DFT results

| formula | system | method | remark | result |
|---|---|---|---|---|
| Mg/Sn co-doped rocksalt AlN with 4.17% Mg and 4.17% Sn on the cation sites | no applied stress, one SQS realization with cell contents Al₄₄Mg₂Sn₂N₄₈ | r2SCAN+rVV10 | - | ECN(Al) 5.9; mean bond distance of Al to its bonded neighbours 2.027 angstrom; ECN(Sn) 6.0; mean bond distance of Sn to its bonded neighbours 2.108 angstrom; ECN(Mg) 6.0; mean bond distance of Mg to its bonded neighbours 2.120 angstrom |
| wurtzite AlN with Y on 8.33% of the cation sites | (0001) film at -2% biaxial strain, one quasi-random Al44Y4N48 cell | r2SCAN+rVV10 | - | ECN(Al) 4.0; mean bond distance of Al to its bonded neighbours 1.881 angstrom; ECN(Y) 4.0; mean bond distance of Y to its bonded neighbours 2.169 angstrom; ECN(N) 3.8; mean bond distance of N to its bonded neighbours 1.888 angstrom |
| wurtzite Al0.83Sc0.17N with Lu on 8.33% of the cation sites | stress-free, one quasi-random Al36Sc8Lu4N48 cell | r2SCAN+rVV10 | - | ECN(Al) 4.0; mean bond distance of Al to its bonded neighbours 1.906 angstrom; ECN(Lu) 4.0; mean bond distance of Lu to its bonded neighbours 2.141 angstrom; ECN(Sc) 4.0; mean bond distance of Sc to its bonded neighbours 2.074 angstrom |
| B and La co-doped wurtzite AlN (8.33% and 8.33% of cation sites, respectively) | no applied stress, one SQS realization with cell contents Al₄₀B₄La₄N₄₈ | r2SCAN+rVV10 | - | ECN(Al) 4.0; mean bond distance of Al to its bonded neighbours 1.901 angstrom; ECN(B) 3.2; mean bond distance of B to its bonded neighbours 1.553 angstrom; ECN(La) 4.0; mean bond distance of La to its bonded neighbours 2.312 angstrom |
| B-substituted wurtzite Al₀.₆₇Sc₀.₃₃N (16.7% cation-site substitution) | (0001) film, -3% biaxial strain, one Al₂₄Sc₁₆B₈N₄₈ SQS | r2SCAN+rVV10 | - | ECN(Al) 4.0; mean bond distance of Al to its bonded neighbours 1.879 angstrom; ECN(Sc) 4.0; mean bond distance of Sc to its bonded neighbours 2.064 angstrom; ECN(B) 3.3; mean bond distance of B to its bonded neighbours 1.544 angstrom |
| Ca and Si co-doped wurtzite AlN (4.17% and 4.17% of cation sites, respectively) | no applied stress, one SQS realization with cell contents Al₄₄Ca₂Si₂N₄₈ | r2SCAN+rVV10 | - | ECN(Al) 4.0; mean bond distance of Al to its bonded neighbours 1.892 angstrom; ECN(Ca) 4.0; mean bond distance of Ca to its bonded neighbours 2.214 angstrom; ECN(Si) 4.0; mean bond distance of Si to its bonded neighbours 1.776 angstrom |
| Zn/Ta co-doped rocksalt AlN with 16.7% Zn and 8.33% Ta on the cation sites | no applied stress, one SQS realization with cell contents Al₃₆Zn₈Ta₄N₄₈ | r2SCAN+rVV10 | - | ECN(Al) 5.8; mean bond distance of Al to its bonded neighbours 2.034 angstrom; ECN(Ta) 5.7; mean bond distance of Ta to its bonded neighbours 2.066 angstrom; ECN(Zn) 5.7; mean bond distance of Zn to its bonded neighbours 2.140 angstrom |
| Mg and Si co-doped wurtzite AlN (8.33% and 8.33% of cation sites, respectively) | (0001) film, 0% biaxial strain, one Al₄₀Mg₄Si₄N₄₈ SQS | r2SCAN+rVV10 | - | ECN(Al) 3.9; mean bond distance of Al to its bonded neighbours 1.885 angstrom; ECN(Mg) 4.0; mean bond distance of Mg to its bonded neighbours 2.024 angstrom; ECN(Si) 3.9; mean bond distance of Si to its bonded neighbours 1.780 angstrom |
| zinc blende Al0.75Sc0.25N with La on 2.08% of the cation sites | stress-free, one quasi-random Al35Sc12LaN48 cell | r2SCAN+rVV10 | - | ECN(Al) 4.0; mean bond distance of Al to its bonded neighbours 1.911 angstrom; ECN(Sc) 4.0; mean bond distance of Sc to its bonded neighbours 2.067 angstrom; ECN(La) 4.0; mean bond distance of La to its bonded neighbours 2.293 angstrom |
| Al-doped anatase TiO₂ with 1 Al on the Ti sublattice and 1 Li at interstitial sites per 8 f.u. | energetically preferred among sampled configurations, mechanically free, P222 structure | r2SCAN+rVV10 | not checked against measurements | effective co-ordination number of aluminum 6; maximum atomic displacement of Al relative to its ideal position 0.00 angstrom; maximum atomic displacement of O relative to its ideal position 0.07 angstrom; average Li–ligand bond length 1.880 angstrom; shortest bond distance involving lithium 1.880 angstrom; effective co-ordination number of lithium 4 |
| Y-substituted wurtzite Al₀.₇₅Sc₀.₂₅N (16.7% cation-site substitution) | (0001) film, +3% biaxial strain, one Al₂₈Sc₁₂Y₈N₄₈ SQS | r2SCAN+rVV10 | - | ECN(Al) 3.9; mean bond distance of Al to its bonded neighbours 1.937 angstrom; ECN(Y) 4.4; mean bond distance of Y to its bonded neighbours 2.255 angstrom; ECN(Sc) 4.2; mean bond distance of Sc to its bonded neighbours 2.129 angstrom |
| layered hexagonal (held flat) Al0.67Sc0.33N with Ca on 8.33% of the cation sites and O on 8.33% of the anion sites | stress-free, one quasi-random Al28Sc16Ca4N44O4 cell | r2SCAN+rVV10 | - | ECN(Al) 4.4; mean bond distance of Al to its bonded neighbours 1.974 angstrom; ECN(Sc) 4.8; mean bond distance of Sc to its bonded neighbours 2.112 angstrom; ECN(Ca) 4.9; mean bond distance of Ca to its bonded neighbours 2.249 angstrom |
| antipolar orthorhombic ZrO₂ (Pbca) with 6.25 cat.% Al, 6.25 cat.% Sc and charge-compensating oxygen vacancies (3.12% of O sites) | no applied stress, one SQS realization with cell contents Zr₂₈Al₂Sc₂O₆₂ | r2SCAN+rVV10 | - | ECN(Al) 5.5; mean bond distance of Al to its bonded neighbours 1.934 angstrom; ECN(Zr) 6.6; mean bond distance of Zr to its bonded neighbours 2.138 angstrom; ECN(Sc) 6.0; mean bond distance of Sc to its bonded neighbours 2.142 angstrom |
| layered hexagonal phase of Al₀.₆₇Sc₀.₃₃N with an yttrium cation fraction of 8.33%, constrained to stay flat | +3% biaxial strain relative to the wurtzite phase's (0001) plane, one Al₂₈Sc₁₆Y₄N₄₈ SQS cell | r2SCAN+rVV10 | - | ECN(Al) 4.1; mean bond distance of Al to its bonded neighbours 1.948 angstrom; ECN(Sc) 4.6; mean bond distance of Sc to its bonded neighbours 2.102 angstrom; ECN(Y) 4.8; mean bond distance of Y to its bonded neighbours 2.213 angstrom |
| AlN, layered hexagonal, buckling suppressed by constraint, cation-site dopants Mg (8.33%) and Ta (4.17%) | no applied stress, one SQS realization with cell contents Al₄₂Mg₄Ta₂N₄₈ | r2SCAN+rVV10 | - | ECN(Al) 4.6; mean bond distance of Al to its bonded neighbours 1.950 angstrom; ECN(Mg) 4.9; mean bond distance of Mg to its bonded neighbours 2.076 angstrom; ECN(Ta) 4.7; mean bond distance of Ta to its bonded neighbours 1.990 angstrom |
| layered hexagonal phase of Al₀.₇₅Sc₀.₂₅N with an yttrium cation fraction of 8.33%, constrained to stay flat | no applied stress, one SQS realization with cell contents Al₃₂Sc₁₂Y₄N₄₈ | r2SCAN+rVV10 | - | ECN(Al) 4.4; mean bond distance of Al to its bonded neighbours 1.977 angstrom; ECN(Y) 4.9; mean bond distance of Y to its bonded neighbours 2.219 angstrom; ECN(Sc) 4.8; mean bond distance of Sc to its bonded neighbours 2.115 angstrom |
| layered hexagonal phase of Al₀.₈₃Sc₀.₁₇N with an indium cation fraction of 4.17%, constrained to stay flat | no applied stress, one SQS realization with cell contents Al₃₈Sc₈In₂N₄₈ | r2SCAN+rVV10 | - | ECN(Al) 4.5; mean bond distance of Al to its bonded neighbours 1.965 angstrom; ECN(In) 4.9; mean bond distance of In to its bonded neighbours 2.127 angstrom; ECN(Sc) 4.9; mean bond distance of Sc to its bonded neighbours 2.094 angstrom |
| Mg and Ge co-doped wurtzite AlN (4.17% and 4.17% of cation sites, respectively) | no applied stress, one SQS realization with cell contents Al₄₄Mg₂Ge₂N₄₈ | r2SCAN+rVV10 | - | ECN(Al) 4.0; mean bond distance of Al to its bonded neighbours 1.889 angstrom; ECN(Mg) 4.0; mean bond distance of Mg to its bonded neighbours 2.030 angstrom; ECN(Ge) 4.0; mean bond distance of Ge to its bonded neighbours 1.874 angstrom |
| AlN:Zn (rock salt, 6.25 cation% Zn, 2.08% of N sites vacant for charge compensation) | no applied stress, one SQS realization with cell contents Al₄₅Zn₃N₄₇ | r2SCAN+rVV10 | - | ECN(Al) 5.9; mean bond distance of Al to its bonded neighbours 2.018 angstrom; ECN(Zn) 5.3; mean bond distance of Zn to its bonded neighbours 2.091 angstrom; ECN(N) 5.9; mean bond distance of N to its bonded neighbours 2.021 angstrom |
| Y-substituted wurtzite Al₀.₆₇Sc₀.₃₃N (8.33% cation-site substitution) | no applied stress, one SQS realization with cell contents Al₂₈Sc₁₆Y₄N₄₈ | r2SCAN+rVV10 | - | ECN(Al) 4.0; mean bond distance of Al to its bonded neighbours 1.915 angstrom; ECN(Sc) 4.0; mean bond distance of Sc to its bonded neighbours 2.087 angstrom; ECN(Y) 4.1; mean bond distance of Y to its bonded neighbours 2.215 angstrom |
| tetragonal (P42/nmc) ZrO2 with Al on 6.25% of the cation sites, compensating vacancies on 1.56% of the O sites and uncompensated vacancies on 1.56% of the O sites | stress-free, one quasi-random Zr30Al2O62 cell | r2SCAN+rVV10 | - | ECN(Al) 4.0; mean bond distance of Al to its bonded neighbours 1.823 angstrom; ECN(Zr) 6.5; mean bond distance of Zr to its bonded neighbours 2.147 angstrom; ECN(O) 3.1; mean bond distance of O to its bonded neighbours 2.117 angstrom |
| Mg+Hf co-substituted AlN in the zinc blende structure (cation site fractions: Mg 12.5%, Hf 12.5%) | no applied stress, one SQS realization with cell contents Al₃₆Mg₆Hf₆N₄₈ | r2SCAN+rVV10 | - | ECN(Al) 4.0; mean bond distance of Al to its bonded neighbours 1.902 angstrom; ECN(Hf) 4.0; mean bond distance of Hf to its bonded neighbours 2.031 angstrom; ECN(Mg) 4.0; mean bond distance of Mg to its bonded neighbours 2.056 angstrom |
| Ca and Si co-doped wurtzite AlN (8.33% and 8.33% of cation sites, respectively) | (0001) film, 0% biaxial strain, one Al₄₀Ca₄Si₄N₄₈ SQS | r2SCAN+rVV10 | - | ECN(Al) 3.9; mean bond distance of Al to its bonded neighbours 1.892 angstrom; ECN(Ca) 4.0; mean bond distance of Ca to its bonded neighbours 2.220 angstrom; ECN(Si) 3.9; mean bond distance of Si to its bonded neighbours 1.786 angstrom |
| layered hexagonal phase of Al₀.₇₅Sc₀.₂₅N with an yttrium cation fraction of 8.33%, constrained to stay flat | +1% biaxial strain relative to the wurtzite phase's (0001) plane, one Al₃₂Sc₁₂Y₄N₄₈ SQS cell | r2SCAN+rVV10 | - | ECN(Al) 3.7; mean bond distance of Al to its bonded neighbours 1.886 angstrom; ECN(Y) 4.6; mean bond distance of Y to its bonded neighbours 2.174 angstrom; ECN(Sc) 4.4; mean bond distance of Sc to its bonded neighbours 2.063 angstrom |
| Mg and Zr co-doped wurtzite AlN (16.7% and 16.7% of cation sites, respectively) | (0001) film, +2% biaxial strain, one Al₃₂Mg₈Zr₈N₄₈ SQS | r2SCAN+rVV10 | - | ECN(Al) 3.9; mean bond distance of Al to its bonded neighbours 1.917 angstrom; ECN(Mg) 4.0; mean bond distance of Mg to its bonded neighbours 2.084 angstrom; ECN(Zr) 4.0; mean bond distance of Zr to its bonded neighbours 2.080 angstrom |
| layered hexagonal phase of AlN with a boron cation fraction of 2.08%, constrained to stay flat | no applied stress, one SQS realization with cell contents Al₄₇BN₄₈ | r2SCAN+rVV10 | - | ECN(Al) 4.6; mean bond distance of Al to its bonded neighbours 1.940 angstrom; ECN(B) 3.0; mean bond distance of B to its bonded neighbours 1.595 angstrom; ECN(N) 4.5; mean bond distance of N to its bonded neighbours 1.925 angstrom |
| Si-doped zinc-blende Al₀.₆₇Sc₀.₃₃N (12.5% of cation sites) with 4.17% compensating cation vacancies | no applied stress, one SQS realization with cell contents Al₂₄Sc₁₆Si₆N₄₈ | r2SCAN+rVV10 | - | ECN(Al) 3.9; mean bond distance of Al to its bonded neighbours 1.900 angstrom; ECN(Sc) 3.9; mean bond distance of Sc to its bonded neighbours 2.072 angstrom; ECN(Si) 3.9; mean bond distance of Si to its bonded neighbours 1.772 angstrom |
| wurtzite Al0.67Sc0.33N with Ga on 16.7% of the cation sites | stress-free, one quasi-random Al24Sc16Ga8N48 cell | r2SCAN+rVV10 | - | ECN(Al) 4.0; mean bond distance of Al to its bonded neighbours 1.905 angstrom; ECN(Sc) 4.0; mean bond distance of Sc to its bonded neighbours 2.075 angstrom; ECN(Ga) 4.0; mean bond distance of Ga to its bonded neighbours 1.964 angstrom |
| layered hexagonal phase of AlN with a scandium cation fraction of 50%, constrained to stay flat | 0% biaxial strain relative to the wurtzite phase's (0001) plane, one Al₂₄Sc₂₄N₄₈ SQS cell | r2SCAN+rVV10 | - | ECN(Al) 3.9; mean bond distance of Al to its bonded neighbours 1.915 angstrom; ECN(Sc) 4.6; mean bond distance of Sc to its bonded neighbours 2.085 angstrom; ECN(N) 4.1; mean bond distance of N to its bonded neighbours 1.990 angstrom |
| HfO₂ with the monoclinic P21/c structure and dual cation substitution by Al (6.25%) and Nb (6.25%) | coherent with the (001) plane of the polar phase at -2% biaxial strain, in its own most stable orientation, one SQS supercell (Hf₂₈Al₂Nb₂O₆₄) | r2SCAN+rVV10 | - | ECN(Al) 5.4; mean bond distance of Al to its bonded neighbours 1.936 angstrom; ECN(Hf) 6.6; mean bond distance of Hf to its bonded neighbours 2.105 angstrom; ECN(Nb) 6.5; mean bond distance of Nb to its bonded neighbours 2.025 angstrom |
| wurtzite Al₀.₆₇Sc₀.₃₃N doped with Be on 18.8% of cation sites and charge-compensated by vacancies on 6.25% of the N sites | no applied stress, one SQS realization with cell contents Al₂₃Sc₁₆Be₉N₄₅ | r2SCAN+rVV10 | - | ECN(Al) 3.9; mean bond distance of Al to its bonded neighbours 1.893 angstrom; ECN(Sc) 4.2; mean bond distance of Sc to its bonded neighbours 2.102 angstrom; ECN(Be) 2.9; mean bond distance of Be to its bonded neighbours 1.693 angstrom |
| Al-doped antipolar orthorhombic Pbca HfO₂ with 6.25% Al on the cation sites and 1.56% charge-compensating O vacancies on the O sites | coherent with the (001) plane of the polar phase at 0% biaxial strain, in its own most stable orientation, one SQS supercell (Hf₃₀Al₂O₆₃) | r2SCAN+rVV10 | - | ECN(Al) 5.7; mean bond distance of Al to its bonded neighbours 1.962 angstrom; ECN(Hf) 6.7; mean bond distance of Hf to its bonded neighbours 2.126 angstrom; ECN(O) 3.4; mean bond distance of O to its bonded neighbours 2.113 angstrom |